DFT results

Crystal  Space group  Case  Method  Remark  Surface energy [J/m2]
Ag2RuSc8(201) slab  C2/m  -  r2SCAN meta-GGA  -  1.4
ZrNb2H6  Immm  (015) surface  r²SCAN+rVV10  -  1.7
Mo3V(111) slab  Fm-3m  -  r2SCAN meta-GGA  -  3.4
In2O5Si(001) slab  I4_1/amd  -  r2SCAN meta-GGA  may be polar  2.7
Tl2Mn2(SO4)3  P213  (100) surface  r²SCAN+U  -  0.5
L12 Ir3Ti(211) slab  -  -  r2SCAN meta-GGA  -  3.1
C2TeY2(101) slab  C2/c  -  r2SCAN meta-GGA  -  0.6
Al2Te6Zn3(11-1) slab  C2  -  r2SCAN meta-GGA  -  0.4
AlO9V3(001) slab  C2/c  -  r2SCAN meta-GGA  -  0.6
AgAsHgO4(110) slab  Cmcm  -  r2SCAN meta-GGA  perhaps lowered by a distortion  0.4
Ba4OP2(010) slab  Cmce  -  r2SCAN meta-GGA  -  0.5
KSe4Ta2(001) slab  Pm  -  r²SCAN+rVV10  -  0.3
Sc6AsS3  P21/m  (10-3) surface  r2SCAN meta-GGA  -  1.1
C2V5(10-1) slab  P-1  -  r2SCAN meta-GGA  -  3.2
Mg3P2  Ia-3  (110) surface  r²SCAN+rVV10  -  0.9
BaSi2-type strontium digermanide(001) slab  -  -  r2SCAN meta-GGA  -  0.5
TaW7  Im-3m  (321) surface  r2SCAN meta-GGA  -  3.8
HfCuSiAs  P4/nmm  (112) surface  DFT (PBEsol)  -  1.5
C2Hf2Ti(101) slab  C2/m  -  r2SCAN meta-GGA  -  2.1
V2Mn3Ga  Cmmm  (001) surface  r2SCAN meta-GGA  -  1.8
CdZnGe2P4  I-4  (102) surface  r2SCAN meta-GGA  -  0.8
CaAsP2  P-1  (1-10) surface  r2SCAN meta-GGA  -  0.6
AlAsSeZn(001) slab  Pmm2  -  r2SCAN meta-GGA  may be polar  0.8
Pd2Pr3Rh7(01-18) slab  R-3m  -  r2SCAN meta-GGA  -  1.8